isolated Co adatom on Cu(100); transition-state theory on PBEsol with r2SCAN+rVV10's prefactor (remark: the same calculation in r2SCAN+rVV10 missed its lab check on barriers; the prefactor is assumed, and may be tenfold off); exchange frequency per pathway with a surface atom at 25 °C: 0.044 s⁻¹; exchange frequency per pathway with a surface atom at 100 °C: 28 s⁻¹; exchange frequency per pathway with a surface atom at 250 °C: 43000 s⁻¹; exchange frequency per pathway with a surface atom at 400 °C: 2.5e+06 s⁻¹
isolated Rh adatom on Ta(100); transition-state theory on r2SCAN+rVV10 (remark: this method missed its lab check on barriers; the prefactor is assumed, and may be tenfold off); exchange frequency per pathway with a surface atom at 25 °C: 1.2e-25 s⁻¹; exchange frequency per pathway with a surface atom at 100 °C: 3.9e-18 s⁻¹; exchange frequency per pathway with a surface atom at 250 °C: 1.4e-09 s⁻¹; exchange frequency per pathway with a surface atom at 400 °C: 7.8e-05 s⁻¹
isolated Mo adatom on one Pt layer pseudomorphic with W(110); transition-state theory on PBEsol with r2SCAN+rVV10's prefactor (remark: not checked against measurements; functionals disagree on its spin; the added element's arrangement is assumed; the prefactor is assumed, and may be tenfold off); exchange frequency per pathway with a surface atom at 25 °C: 360 s⁻¹; exchange frequency per pathway with a surface atom at 100 °C: 39000 s⁻¹; exchange frequency per pathway with a surface atom at 250 °C: 8.2e+06 s⁻¹; exchange frequency per pathway with a surface atom at 400 °C: 1.6e+08 s⁻¹
single copper adatom on Mo(110) whose surface layer is a quarter Bi; transition-state theory on PBEsol with r2SCAN+rVV10's prefactor (remark: not checked against measurements; the added element's arrangement is assumed; the prefactor is assumed, and may be tenfold off); exchange frequency per pathway with a surface atom at 25 °C: 9.6e-10 s⁻¹; exchange frequency per pathway with a surface atom at 100 °C: 2.5e-05 s⁻¹; exchange frequency per pathway with a surface atom at 250 °C: 2.7 s⁻¹; exchange frequency per pathway with a surface atom at 400 °C: 1600 s⁻¹
individual Ru ad-atom on Ru(0001) whose topmost layer has one in four atoms replaced by Sb; transition-state theory on r2SCAN+rVV10 with PBEsol's prefactor (remark: not checked against measurements; functionals disagree on its spin; the slab's magnetism may be an artefact; the added element's arrangement is assumed; the prefactor is assumed, and may be tenfold off); exchange frequency per pathway with a surface atom at 25 °C: 31 s⁻¹; exchange frequency per pathway with a surface atom at 100 °C: 4800 s⁻¹; exchange frequency per pathway with a surface atom at 250 °C: 1.5e+06 s⁻¹; exchange frequency per pathway with a surface atom at 400 °C: 3.6e+07 s⁻¹
a single Mo adatom on Co(0001) with Ge in a quarter of its top layer; transition-state theory on r2SCAN+rVV10 with RPBE's prefactor (remark: not checked against measurements; functionals disagree on its spin; the added element's arrangement is assumed; the prefactor is assumed, and may be tenfold off); exchange frequency per pathway with a surface atom at 25 °C: 6800 s⁻¹; exchange frequency per pathway with a surface atom at 100 °C: 350000 s⁻¹; exchange frequency per pathway with a surface atom at 250 °C: 3.1e+07 s⁻¹; exchange frequency per pathway with a surface atom at 400 °C: 3.8e+08 s⁻¹
a single Ir adatom on two layers of pseudomorphic Cu on Ir(111); transition-state theory on RPBE (remark: not checked against measurements; the adatom is metastable, as it's lower once it enters or rearranges the surface; it's partly embedded in the top layer; the added element's arrangement is assumed; the prefactor is assumed, and may be tenfold off); exchange frequency per pathway with a surface atom at 25 °C: 9.7e+10 s⁻¹; exchange frequency per pathway with a surface atom at 100 °C: 2.8e+11 s⁻¹